Calculated properties

| Compound | System | Theory | Remark | Result |
|---|---|---|---|---|
| gaseous InCl2 | name: indium dichloride | binary-encounter-Bethe (BEB) theory on Hartree-Fock orbitals with an ωB97M-V threshold | this method missed its lab check | peak total electron-impact ionization cross section 10.1 Å² |
| gaseous c-C4H2F4 | name: 3,3,4,4-tetrafluorocyclobutene | binary-encounter-Bethe (BEB) theory on G0W0 levels//ωB97X-D3(BJ) | this method missed its lab check | peak total electron-impact ionization cross section 11.8 Å² |
| gaseous SeOBr2 | name: dibromooxoselenium | binary-encounter-Bethe (BEB) theory on G0W0 levels//ωB97X-D3(BJ) | this method missed its lab check | peak total electron-impact ionization cross section 13.5 Å² |
| gaseous TaF5(NH3) | name: amminepentafluorotantalum | binary-encounter-Bethe (BEB) theory on G0W0 levels//ωB97X-D3(BJ) | not checked against measurements | peak total electron-impact ionization cross section 12.6 Å²; electron energy at the peak of the ionization cross section 110 eV |
| gaseous SnHEt3 | name: triethylhydridotin | binary-encounter-Bethe (BEB) theory on G0W0 levels//ωB97X-D3(BJ) | this method missed its lab check | peak total electron-impact ionization cross section 23.4 Å² |
| gaseous GeCl3(dmp) | name: trichloro(3-dimethylaminopropyl)germane | binary-encounter-Bethe (BEB) theory on G0W0 levels//ωB97X-D3(BJ) | this method missed its lab check | peak total electron-impact ionization cross section 30.3 Å² |
| gaseous HNO | name: nitroxyl | binary-encounter-Bethe (BEB) theory on Hartree-Fock orbitals with an ωB97M-V threshold | this method missed its lab check | peak total electron-impact ionization cross section 3.37 Å² |
| gaseous SiMe2(OtBu) | name: (tert-butoxo)dimethylsilicon | binary-encounter-Bethe (BEB) theory on G0W0 levels//ωB97X-D3(BJ) | this method missed its lab check | peak total electron-impact ionization cross section 23.4 Å² |
| gaseous InH(NH3) | name: amminehydridoindium | binary-encounter-Bethe (BEB) theory on G0W0 levels//ωB97X-D3(BJ) | this method missed its lab check | peak total electron-impact ionization cross section 9.15 Å² |
| gaseous ZrClBr3 | name: tribromochlorozirconium | binary-encounter-Bethe (BEB) theory on G0W0 levels//ωB97X-D3(BJ) | not checked against measurements | peak total electron-impact ionization cross section 20.0 Å²; electron energy at the peak of the ionization cross section 64 eV |
| gaseous AlMe2(OPh) | name: dimethyl(phenoxo)aluminium | binary-encounter-Bethe (BEB) theory on Hartree-Fock orbitals with an ωB97M-V threshold | this method missed its lab check | peak total electron-impact ionization cross section 22.3 Å² |
| gaseous CF2ICF2I | name: tetrafluoro-1,2-diiodoethane | binary-encounter-Bethe (BEB) theory on G0W0 levels//ωB97X-D3(BJ) | this method missed its lab check | peak total electron-impact ionization cross section 17.2 Å² |